Formula & Space group & Theory & Remark & Mixing energy relative to SrF₂ and SrH₂ in the Fm3̄m structure [meV atom⁻¹] \\
\hline
Sr₄H₅F₃ & P4̄3m & LDA (VWN) & doubtful: it includes the strain energy of another functional's geometry & 0.466 \\